Computed values

formula  case  functional  remark  result
adsorbed CH3CNHCH3 on Ni/Si-terminated NiSi(111)  -  RPBE//rev-vdW-DF2  the same calculation in rev-vdW-DF2 missed its lab check  formation energy (against CH4(g), NH3(g) and H2(g)) 3.12 eV
SiF surface species on a Mo3Si(110) slab with silicon termination  -  rev-vdW-DF2  this method missed its lab check  formation energy (against HF(g), SiH4(g) and H2(g)) -1.69 eV
F_i defect in amorphous In-Ga-Zn oxide, cation ratio In:Ga:Zn = 3:2:1  site of a twofold-coordinated fluoride anion at charge -1, F–Ga and F–In distances of 2.04 and 2.21 Å respectively, Fermi energy at the conduction band edge, with respect to ½F2  DFT-HSE06  a learned potential made the glass; not checked against measurements; one site in one model  formation energy (charge -1) -2.98 eV
SiH2CH2CHCH2 on the silicon-terminated PtSi(011) surface, Miller index referred to axes b < a < c  -  r²SCAN+rVV10//rev-vdW-DF2  the same calculation in rev-vdW-DF2 missed its lab check  formation energy (against CH4(g), SiH4(g) and H2(g)) 1.06 eV